{"compound": "F-terminated Si(100)-(2×1) (one F per dimer atom)", "system": "one impact of a neutral 25 eV H atom, polar angle 0°, aim 0.1 Å from highest Si, trajectory clearing F at 1.5 Å above the top by 0.59 Å and Si at the top by 0.10 Å, T_slab = 0 K, at F_max on the projectile", "method": "r2SCAN", "remark": "not checked against measurements; the pseudopotentials make the closest collision's repulsion too low; one trajectory, not a mean", "potential energy (relative to the slab at rest and the projectile far away) [eV]": 18.78}